At the G₀W₀@HSE06 level, triclinic K2COS2·2H2O in P1 shows a least direct gap by G0W0 from HSE06 of 5.96 eV and an excess of the least direct gap over the band gap by G0W0 from HSE06 of 0.15 eV.
At the G₀W₀@HSE06 level, tetragonal KNaO in P4/nmm (start: HSE06) shows a least direct gap by G0W0 from HSE06 of 5.38 eV and an excess of the least direct gap over the band gap by G0W0 from HSE06 of 0.13 eV.
According to G₀W₀@HSE06, K2Ba3S6 in Pmm2 (start: HSE06) has a least direct gap by G0W0 from HSE06 of 3.75 eV and an excess of the least direct gap over the band gap by G0W0 from HSE06 of 0.11 eV.
At the G₀W₀@HSE06 level, trigonal Li6O(O2)2 in P31m shows a least direct gap by G0W0 from HSE06 of 7.15 eV and an excess of the least direct gap over the band gap by G0W0 from HSE06 of 0.28 eV.